When an interfacial N dangling bond backed by two Si and one Ga, with F added, in Si3N4 on the polar faces of Al0.25Ga0.75N (1.1 Å into the amorphous Si3N4 from interface 1, the metal face, (0001), of Al0.25Ga0.75N against Si3N4) is calculated with r2SCAN (remark: one site in one model; one charge is only metastable; the glass itself may hold the carrier; a lower structure may be missing; a nearby site is lower; a lower state of another sort isn't counted; the carrier is trapped on other atoms nearby; the same calculation in HSE06 missed its lab check), the defect transition level (+1/0) above EV of Al0.25Ga0.75N is 0.50 eV.